Computed values

compound & system & method & remark & lasting energy change (of the relaxed slab holding the Cl and whatever left it, at rest, over the untouched slab and the free projectile) [eV] \\
\hline
bare silicon (100) with p(2×2) dimer buckling & one impact of a neutral 5 eV Cl atom, incident along the normal, on a line that passes 1.79 Å from Si at the top and 0.84 Å from Si 1.4 Å below the top, slab at 0 K & r²SCAN+rVV10 on r²SCAN geometries & not checked against measurements; one trajectory, not a mean & -4.03 \\